Computed values

Formula  System  Functional  Remark  Log10 of the uptake rate on Cu(100) over that on SiO2 (250 °C)  Log10 of the uptake rate on Cu(100) over that on SiO2 (400 °C)  Log10 of the uptake rate on Cu(100) over that on SiO2 (550 °C)
clean Cu(100) compared with amorphous SiO₂ with an OH density of 4.1 nm⁻²  initial uptake of MoOCl4 with no inhibitor, 10 Pa precursor partial pressure  transition-state theory on rev-vdW-DF2//r2SCAN+rVV10 (no better than guessing on published processes)  this method missed its lab check on sticking probabilities; first steps on ideal surfaces, not a film's selectivity; one patch of a glass that a learned potential made; the slab has a lower form; this approach missed its lab check on selectivity; uptake on Cu(100) may be too high  2.3  2.9  2.9